Calculated properties

* Ge3Sn3N8 (space group No. 6): DFT (PBEsol) average Sn-site bond length (4 nearest neighbors) 2.019 Å
* Sn2Hg3MgSe8 (space group No. 5): DFT (PBE) average Sn-site bond length (4 nearest neighbors) 2.588 Å
* SnTi3N4Cl4 (space group Cmm2): PBE+D3(BJ) (remark: doubtful) average Sn-site bond length (4 nearest neighbors) 2.179 Å
* SnZn2CdO4 (space group Pm): DFT (PBEsol) average Sn-site bond length (4 nearest neighbors) 2.161 Å
* Sc2GeSnO7 (space group No. 8): DFT (r2SCAN) average Sn-site bond length (4 nearest neighbors) 1.961 Å
* Sn5Si11 (space group Pm): DFT (r2SCAN) average Sn-site bond length (4 nearest neighbors) 2.636 Å
* Ge2SnN4 (space group No. 11): DFT (PBEsol) average Sn-site bond length (4 nearest neighbors) 2.018 Å